Computed values

Formula  Space group  System  Method  Result
normal spinel Mg2SnO4  Fd-3m  -  r²SCAN  phonon contribution to the Helmholtz free energy (T = 50 K) 72 meV/atom; phonon contribution to the Helmholtz free energy (T = 100 K) 71 meV/atom; phonon contribution to the Helmholtz free energy (T = 200 K) 65 meV/atom; phonon contribution to the Helmholtz free energy (T = 298 K) 52 meV/atom; phonon contribution to the Helmholtz free energy (T = 600 K) -24 meV/atom; phonon contribution to the Helmholtz free energy (T = 1000 K) -179 meV/atom
InCr₂VO₆  R3, #146  evaluated at temperature T = 600 K  r2SCAN+U  lattice heat conductivity 5.4 W/mK; lattice thermal conductivity without isotope scattering 5.4 W/mK; phonon thermal conductivity for a grain size of 100 nm 3.7 W/mK; phonon thermal diffusivity 1.5 mm²/s; isochoric heat capacity per unit volume 3.63 MJ/(m³ K); C_v-weighted anharmonic phonon linewidth as % of frequency 2.8
Tl₂CS₃  C2/c, #15  -  r2SCAN+rVV10  rms vibrational amplitude of Tl in the a direction at 298 K 0.195 Å; Tl rms displacement from equilibrium along b, ⟨u_b²⟩^(1/2), at 298 K 0.203 Å; u_rms,∥c(Tl, 298 K) 0.180 Å; rms vibrational amplitude of C in the a direction at 298 K 0.139 Å; C rms displacement from equilibrium along b, ⟨u_b²⟩^(1/2), at 298 K 0.152 Å; u_rms,∥c(C, 298 K) 0.147 Å
YTiSbO6  P312  at 600 K  r²SCAN  phonon frequency at 50% of cumulative κ_lat (grain size 100 nm) 87 cm^-1; phonon frequency at 90% of cumulative κ_lat (grain size 100 nm) 236 cm^-1